Cs2NpO2Cl4 (dicesium neptunyl tetrachloride) in No. 139 | r2SCAN+rVV10 shifted to the HSE06 gap | long-wavelength refractive index: 1.68 | optical permittivity ε_opt: 2.81 | real refractive index (589 nm): 1.70 | double refraction at long wavelengths: 0.003 | refractive-index anisotropy at 589 nm: 0.015 | Abbe number: 39
RbAlF4 (rubidium tetrafluoroaluminate) in No. 140 | r2SCAN shifted to the HSE06 gap | long-wavelength refractive index: 1.40 | optical permittivity ε_opt: 1.96 | real refractive index (589 nm): 1.40 | double refraction at long wavelengths: 0.004 | refractive-index anisotropy at 589 nm: 0.004 | Abbe number: 130
C14H10HgN6S2 in No. 15 | r2SCAN+rVV10 shifted to the HSE06 gap | long-wavelength refractive index: 1.91 | optical permittivity ε_opt: 3.65 | real refractive index (589 nm): 2.00 | double refraction at long wavelengths: 0.185 | refractive-index anisotropy at 589 nm: 0.244 | Abbe number: 12
Na2AgInF6 in R3 | r2SCAN shifted to the HSE06 gap | long-wavelength refractive index: 1.46 | optical permittivity ε_opt: 2.14 | real refractive index (589 nm): 1.48 | double refraction at long wavelengths: 0.001 | refractive-index anisotropy at 589 nm: 0.001 | Abbe number: 58
MgV4O8 in No. 6 | r2SCAN+U shifted to the HSE06 gap | long-wavelength refractive index: 2.55 | optical permittivity ε_opt: 6.48 | real refractive index (589 nm): 3.49 | double refraction at long wavelengths: 0.078 | refractive-index anisotropy at 589 nm: 0.733 | optical absorption edge at 1 μm⁻¹ (direct transitions only): 1.73 eV
Ba3Zn5Sc2O11 in No. 216 | r2SCAN shifted to the HSE06 gap | long-wavelength refractive index: 1.95 | optical permittivity ε_opt: 3.79 | real refractive index (589 nm): 1.99 | Abbe number: 33 | optical absorption edge at 1 μm⁻¹ (direct transitions only): 4.17 eV | calculated E_onset − Eg: 0.01 eV
TlMnScTe3 in No. 63 | r2SCAN+rVV10 shifted to the HSE06 gap | long-wavelength refractive index: 3.15 | optical permittivity ε_opt: 9.91 | real refractive index (589 nm): 4.20 | double refraction at long wavelengths: 0.183 | refractive-index anisotropy at 589 nm: 0.850 | optical absorption edge at 1 μm⁻¹ (direct transitions only): 1.90 eV
Cs2USeBr5 in No. 107 | r2SCAN+U shifted to the HSE06 gap | long-wavelength refractive index: 1.93 | optical permittivity ε_opt: 3.71 | real refractive index (589 nm): 2.06 | double refraction at long wavelengths: 0.170 | refractive-index anisotropy at 589 nm: 0.281 | optical absorption edge at 1 μm⁻¹ (direct transitions only): 2.45 eV
In6SnTe10 in No. 5 | r2SCAN+rVV10 shifted to the HSE06 gap | long-wavelength refractive index: 3.05 | optical permittivity ε_opt: 9.27 | real refractive index (589 nm): 3.72 | double refraction at long wavelengths: 0.038 | refractive-index anisotropy at 589 nm: 0.042 | optical absorption edge at 1 μm⁻¹ (direct transitions only): 1.76 eV
RbCoRuF6 in No. 2 | r2SCAN+U shifted to the HSE06 gap | long-wavelength refractive index: 1.57 | optical permittivity ε_opt: 2.47 | real refractive index (589 nm): 1.60 | double refraction at long wavelengths: 0.032 | refractive-index anisotropy at 589 nm: 0.064 | optical absorption edge at 1 μm⁻¹ (direct transitions only): 2.59 eV
Li2SnSe3 in Cc | r2SCAN+rVV10 shifted to the HSE06 gap | long-wavelength refractive index: 2.33 | optical permittivity ε_opt: 5.44 | real refractive index (589 nm): 2.56 | double refraction at long wavelengths: 0.043 | refractive-index anisotropy at 589 nm: 0.066 | optical absorption edge at 1 μm⁻¹ (direct transitions only): 2.28 eV
InGaWO6 in No. 163 | r2SCAN shifted to the HSE06 gap | long-wavelength refractive index: 2.18 | optical permittivity ε_opt: 4.76 | real refractive index (589 nm): 2.26 | double refraction at long wavelengths: 0.093 | refractive-index anisotropy at 589 nm: 0.099 | Abbe number: 21
Li2Ba2CeO5 in No. 12 | r2SCAN shifted to the HSE06 gap | long-wavelength refractive index: 1.94 | optical permittivity ε_opt: 3.75 | real refractive index (589 nm): 1.98 | double refraction at long wavelengths: 0.122 | refractive-index anisotropy at 589 nm: 0.134 | Abbe number: 31
PbCdIn2Cl6 in P4mm | r2SCAN shifted to the HSE06 gap+SOC | long-wavelength refractive index: 2.01 | optical permittivity ε_opt: 4.03 | real refractive index (589 nm): 2.10 | double refraction at long wavelengths: 0.026 | refractive-index anisotropy at 589 nm: 0.052 | Abbe number: 14
CH3CeO7S in No. 76 | r2SCAN+U shifted to the HSE06 gap | long-wavelength refractive index: 1.61 | optical permittivity ε_opt: 2.59 | real refractive index (589 nm): 1.62 | double refraction at long wavelengths: 0.019 | refractive-index anisotropy at 589 nm: 0.020 | Abbe number: 78
Na4Pm3PuS8 in No. 166 | r2SCAN shifted to the HSE06 gap | long-wavelength refractive index: 2.18 | optical permittivity ε_opt: 4.76 | real refractive index (589 nm): 2.29 | double refraction at long wavelengths: 0.150 | refractive-index anisotropy at 589 nm: 0.201 | optical absorption edge at 1 μm⁻¹ (direct transitions only): 2.61 eV
Ag2MgMnO4 in No. 10 | r2SCAN+U shifted to the HSE06 gap | long-wavelength refractive index: 2.56 | optical permittivity ε_opt: 6.57 | real refractive index (589 nm): 2.92 | double refraction at long wavelengths: 0.112 | refractive-index anisotropy at 589 nm: 0.206 | optical absorption edge at 1 μm⁻¹ (direct transitions only): 2.25 eV
Ga2MoO4(SeO3)2 in No. 62 | r2SCAN shifted to the HSE06 gap | long-wavelength refractive index: 1.94 | optical permittivity ε_opt: 3.76 | real refractive index (589 nm): 1.98 | double refraction at long wavelengths: 0.157 | refractive-index anisotropy at 589 nm: 0.170 | Abbe number: 32
SrSnF6 in No. 225 | r2SCAN shifted to the HSE06 gap | long-wavelength refractive index: 1.33 | optical permittivity ε_opt: 1.78 | real refractive index (589 nm): 1.34 | Abbe number: 92 | optical absorption edge at 1 μm⁻¹ (direct transitions only): 8.68 eV | calculated E_onset − Eg: 0.58 eV
Ca2ScRuO6 in No. 14 | r2SCAN shifted to the HSE06 gap | long-wavelength refractive index: 2.31 | optical permittivity ε_opt: 5.32 | real refractive index (589 nm): 2.48 | double refraction at long wavelengths: 0.039 | refractive-index anisotropy at 589 nm: 0.080 | optical absorption edge at 1 μm⁻¹ (direct transitions only): 2.78 eV
Cs2MgCd2Se4 in No. 12 | r2SCAN+rVV10 shifted to the HSE06 gap | long-wavelength refractive index: 2.26 | optical permittivity ε_opt: 5.13 | real refractive index (589 nm): 2.41 | double refraction at long wavelengths: 0.070 | refractive-index anisotropy at 589 nm: 0.093 | optical absorption edge at 1 μm⁻¹ (direct transitions only): 2.71 eV
BaAs2P in No. 12 | r2SCAN+rVV10 shifted to the HSE06 gap | long-wavelength refractive index: 3.17 | optical permittivity ε_opt: 10.1 | real refractive index (589 nm): 3.66 | double refraction at long wavelengths: 0.258 | refractive-index anisotropy at 589 nm: 0.431 | optical absorption edge at 1 μm⁻¹ (direct transitions only): 1.61 eV
C4H12Cl4S2Zr in Cc | r2SCAN+rVV10 shifted to the HSE06 gap | long-wavelength refractive index: 1.74 | optical permittivity ε_opt: 3.04 | real refractive index (589 nm): 1.78 | double refraction at long wavelengths: 0.066 | refractive-index anisotropy at 589 nm: 0.073 | Abbe number: 29
Rb2KNpF8 in No. 119 | r2SCAN shifted to the HSE06 gap | long-wavelength refractive index: 1.50 | optical permittivity ε_opt: 2.24 | real refractive index (589 nm): 1.51 | double refraction at long wavelengths: 0.007 | refractive-index anisotropy at 589 nm: 0.008 | Abbe number: 49